MS-PBEl gives cubic TiKCs2F6 [Fm-3m] (-0.75% biaxial strain parallel to (111)) a spin polarization near the Fermi level of 100 % and a maximum local spin moment of 0.920 μB.

MACE-MPA-0+D3(BJ) (machine-learned potential) predicts that IrSbTe [P213] (-1% biaxial strain in the (111) plane) has a strain energy of 3.633 meV per atom and a mean in-plane stress (negative in compression) of -2.717 GPa.

DFT-r2SCAN predicts that trigonal RhSrO6Cl [P312] (remark: doubtful) has a me* of 2.46 m_e.

DFT-PBEsol predicts that tetragonal Cu4Pt5Mo [P4/mmm] has a softest optical mode frequency at q = 0 (negative if unstable) of 44.11 cm-1.